Calculated properties

At the HSE06 ΔSCF on r²SCAN+rVV10 geometries level, a surface Hf atom (bonded to 6 O, and to N of the adsorbate; 1.0 Å below the adsorbate-free surface's top heavy atom) beside reacted ZrCp(NMe2)3 (turned into C11H24N3Zr (with H from the slab, on Hf and O)) on hydroxyl-covered monoclinic HfO$_2$(001) with a bridging OH density of 7.6 × 10¹⁴ cm⁻² (at a coverage of 0.95/nm²) (remark: its lab check passed, but had no case like this; other products may be lower; less sure for a transition metal in a compound) shows a core-level Hf 4f7/2 binding-energy shift (relative to the substrate's own line) of 0.17 eV.